Computed values

Mg2ZrN2 [P-3m1]; r²SCAN+rVV10; formation energy from the elements: -1.2 eV per atom
C9H11Cu2N15 [P-1]; r²SCAN+rVV10; formation energy from the elements: 0.1 eV per atom
TaVGe [P-62m]; DFT (r2SCAN); formation energy from the elements: -0.4 eV per atom
La2Y [P-3m1]; DFT (r2SCAN); formation energy from the elements: 0.0 eV per atom
CaLa2RhO6 [P21/c]; DFT (r2SCAN); formation energy from the elements: -2.8 eV per atom
Ba2SrNpO6 [P21/c]; r²SCAN+U; formation energy from the elements: -3.2 eV per atom; vs measured: Ba2SrNpO6 (phase not stated): formation enthalpy = -3122.5 kJ/mol (298.15 K)
CsKTl2Te2 [P-3m1]; r²SCAN+rVV10; formation energy from the elements: -0.8 eV per atom
C13H12N2O3 [P-1]; r²SCAN+rVV10; formation energy from the elements: -0.2 eV per atom
Ce2FeO5 [Pnma]; r²SCAN+U; formation energy from the elements: -3.1 eV per atom
Na2TiTe3O12 [C2/m]; DFT (r2SCAN); formation energy from the elements: -1.6 eV per atom
Hg2(H2S)(SH) [P1]; r²SCAN+rVV10; formation energy from the elements: 0.0 eV per atom
NbBr3F6 [P-1]; r²SCAN+rVV10; formation energy from the elements: -2.1 eV per atom
Mg2Pd3Cu3 [Pmmm]; DFT (r2SCAN); formation energy from the elements: -0.4 eV per atom
LiLaGe2 [Pnma]; DFT (r2SCAN); formation energy from the elements: -0.8 eV per atom
SrNi4Bi12 [Im-3]; r²SCAN+rVV10; formation energy from the elements: -0.1 eV per atom
AuGaSn [P-1]; DFT (r2SCAN); formation energy from the elements: -0.1 eV per atom